Calculated properties

## rocksalt cesium chloride (110) surface, 7.5 Å slab
DFT (PBE) results
ionisation energy: 5.30 eV
expt.: CsCl (Pm-3m): ionisation energy = 7.71 eV (photoelectric threshold)

## ordered Ge0.4Si0.6 (001) surface (space group C2/m, monoclinic), slab thickness 5.3 Å, H-passivated
DFT-LDA results
remark: doubtful: it includes the strain energy of another functional's geometry
surface energy γ relative to the bulk crystal and gas-phase H2: 0.239 J/m2

## TiBe3 (space group Immm, orthorhombic)
DFT (PBE) results
E_f: 0.16 eV atom⁻¹

## PdCoNi5AgIn4 (space group Pmm2)
DFT-LDA results
magnetization M: 0.09 μ_B/atom

## Hf2Ti2CN3 (11-20) surface (space group R-3m, rhombohedral), 7.8 Å slab
DFT (PBE) results
near-Fermi-level density of states (DOS, window half-width ≈ 0.2 eV): 0.498 states/eV per atom

## SrMg2N2 (space group P-3m1), Sb substituting for Mg, 12.5% Sb
DFT (PBE) results
lattice parameter along the a axis: 3.644 Å
cell length c: 6.696 Å
doped-site bond distance d_avg, averaged over the 4 nearest neighbours: 2.443 Å
relative change in volume per atom: 4.914 %

## chalcostibite copper antimony disulfide (010) surface, 9.6 Å slab
DFT (PBE) results
mean nearest-neighbor separation: 2.311 Å
film thickness measured between the outermost atomic centers: 7.772 Å
min. internuclear distance: 2.236 Å

## Cs2InBiBrCl5 (space group I4mm, tetragonal)
PBE+SOC results
remark: doubtful: it includes the strain energy of another functional's geometry
energy of mixing ΔE_mix (reference states: Cs2InBiCl6 and Cs2InBiBr6, both in space group Fm-3m): 0.600 meV/atom